Calculated properties

Hf2SnGeO8 (space group I-4m2) by rSCAN -> reciprocal of the direction-averaged inverse hole effective mass 1.570 mₑ
RaSr2S3 (space group P-3m1) by r²SCAN+SOC -> reciprocal of the direction-averaged inverse hole effective mass 0.582 mₑ
Pb4Sn2S2TeSe3 (space group Amm2) by DFT-r2SCAN -> reciprocal of the direction-averaged inverse hole effective mass 0.361 mₑ
InGaAl4As6 (space group Cm) by DFT-PBEsol -> reciprocal of the direction-averaged inverse hole effective mass 0.167 mₑ
BaPbSrCaTe4 (space group P2/m) by DFT-r2SCAN -> reciprocal of the direction-averaged inverse hole effective mass 0.590 mₑ, Hill shear modulus 20.94 GPa, isotropic Young's modulus in the Voigt–Reuss–Hill (VRH) scheme 52.66 GPa, enthalpy of mixing ΔH_mix from the P2/m end members Ba2SrCaTe4 and Pb2SrCaTe4 21.49 meV/atom, ν_H 0.257, longitudinal acoustic velocity (polycrystalline average) 3.436 km s⁻¹
Na4Lu4SeS7 (space group R3m) by DFT-r2SCAN -> reciprocal of the direction-averaged inverse hole effective mass 0.516 mₑ, enthalpy of mixing ΔH_mix from the R-3m end members NaLuSe2 and NaLuS2 3.803 meV/atom
K2In2AsP (space group P-1) by BEEF-vdW -> reciprocal of the direction-averaged inverse hole effective mass 0.859 mₑ
BaSr5S2Te2Se2 (space group Pm) by DFT-r2SCAN -> reciprocal of the direction-averaged inverse hole effective mass 0.485 mₑ, Hill shear modulus 26.51 GPa, isotropic Young's modulus in the Voigt–Reuss–Hill (VRH) scheme 65.57 GPa, enthalpy of mixing ΔH_mix from the P2/m end members Ba3STeSe and Sr3STeSe 10.53 meV/atom, ν_H 0.237, longitudinal acoustic velocity (polycrystalline average) 4.176 km s⁻¹
Ca2MgS3 (space group Immm) by optB88-vdW -> reciprocal of the direction-averaged inverse hole effective mass 0.520 mₑ, median optical transition energy 6.329 eV
perovskite YGaO3 by DFT-r2SCAN -> reciprocal of the direction-averaged inverse hole effective mass 1.214 mₑ
Ba2AuP (space group R-3m) by DFT-PBEsol (remark: doubtful) -> reciprocal of the direction-averaged inverse hole effective mass 1.846 mₑ
K4In4As3P (space group P1) by BEEF-vdW -> reciprocal of the direction-averaged inverse hole effective mass 0.805 mₑ